First-principles data

## La2O2Se [I4/mmm]
r2SCAN meta-GGA results
frequency of the strongest IR mode: 307 cm^-1
intensity of the strongest IR band: 2692 km/mol
summed IR intensity ΣI_IR: 4313 km/mol
ωLO,max: 549 cm^-1

## teepleite (Na₂BO₄H₄Cl)
r2SCAN meta-GGA results
frequency of the strongest IR mode: 3664 cm^-1
intensity of the strongest IR band: 1463 km/mol
summed IR intensity ΣI_IR: 5518 km/mol
ωLO,max: 3707 cm^-1

## orthorhombic GaInP₂S₈ [P222]
r2SCAN+rVV10 and r2SCAN results
frequency of the strongest IR mode: 378 cm^-1
intensity of the strongest IR band: 622 km/mol
summed IR intensity ΣI_IR: 3379 km/mol
ωLO,max: 582 cm^-1

## triclinic Pd₂CuBaF₈ [P1̄]
r2SCAN and HSE06 results
frequency of the strongest IR mode: 488 cm^-1
intensity of the strongest IR band: 852 km/mol
summed IR intensity ΣI_IR: 2603 km/mol
ωLO,max: 613 cm^-1

## triclinic RuP₃O₉ [P1̄]
r2SCAN and HSE06 results
frequency of the strongest IR mode: 918 cm^-1
intensity of the strongest IR band: 1931 km/mol
summed IR intensity ΣI_IR: 11883 km/mol
ωLO,max: 1285 cm^-1

## tetragonal SnSrF₄ [P4/nmm]
r2SCAN+rVV10 and r2SCAN results
frequency of the strongest IR mode: 143 cm^-1
intensity of the strongest IR band: 840 km/mol
summed IR intensity ΣI_IR: 2042 km/mol
ωLO,max: 480 cm^-1

## orthorhombic CrLaS₃ [Pnma]
r2SCAN and PBEsol+U results
frequency of the strongest IR mode: 235 cm^-1
intensity of the strongest IR band: 557 km/mol
summed IR intensity ΣI_IR: 2362 km/mol
ωLO,max: 374 cm^-1

## Tl2Au2P2Se6 [C2/m]
r2SCAN+rVV10 and r2SCAN results
frequency of the strongest IR mode: 455 cm^-1
intensity of the strongest IR band: 630 km/mol
summed IR intensity ΣI_IR: 1472 km/mol
ωLO,max: 468 cm^-1

## trigonal CaZn₂B₂O₆ [P3̄]
r2SCAN+rVV10 and r2SCAN results
frequency of the strongest IR mode: 1246 cm^-1
intensity of the strongest IR band: 5258 km/mol
summed IR intensity ΣI_IR: 7701 km/mol
ωLO,max: 1377 cm^-1

## Bi2MgS4 [C2/m]
r2SCAN meta-GGA results
frequency of the strongest IR mode: 96 cm^-1
intensity of the strongest IR band: 741 km/mol
summed IR intensity ΣI_IR: 4509 km/mol
ωLO,max: 347 cm^-1

## tetragonal lanthanum copper oxyselenide (LaCuOSe) [P4/nmm]
r2SCAN meta-GGA results
frequency of the strongest IR mode: 301 cm^-1
intensity of the strongest IR band: 1409 km/mol
summed IR intensity ΣI_IR: 2682 km/mol
ωLO,max: 541 cm^-1

## alpha-Cs3Sb2Cl9 [P-3m1]
r2SCAN+rVV10 and r2SCAN results
frequency of the strongest IR mode: 167 cm^-1
intensity of the strongest IR band: 1761 km/mol
summed IR intensity ΣI_IR: 3534 km/mol
ωLO,max: 292 cm^-1